DFT results

compound  symmetry  case  functional  computed band gap [eV]
MgPt5Pd2  I4/mmm  (100) surface, 9.7 Å film  GGA-PBEsol  0.00
Ga2Al2NP3  Cm  (010) surface, 3.7 Å film  HISS  3.57
Zn9Sc2Ca(100) surface  No. 12  4.3 Å thick  HISS  0.00
Eu2O2S  P-3m1  -  r²SCAN  0.00
Al4NiCoRu2(100) surface  No. 139  8.3 Å thick  HSE  0.00
NbInO4  No. 88  -  GGA-PBEsol  2.19
SrGeF  -  (11-20) surface slab, about 8 Å thick, orientation given in the ordered crystal's axes, with silicon in place of the outermost germanium  GGA-PBEsol  0.27
Ti2Mg2SrO7  No. 8  -  AM05  0.99